Computed values

Q: What does PBEsol ΔSCF on r²SCAN+rVV10 geometries give for a surface Ru atom (bonded to 6 Al and 4 Ru, and to C of the adsorbate; 0.1 Å above the adsorbate-free surface's top heavy atom) beside intact adsorbed Mo(CO)6 on bare RuAl(110) (coverage 1.00 per nm²) (remark: its lab check passed, but had no case like this; at best metastable, as a reacted form is lower)?
A: The Ru 3d5/2 relative binding energy (substrate line set to zero) is 0.49 eV.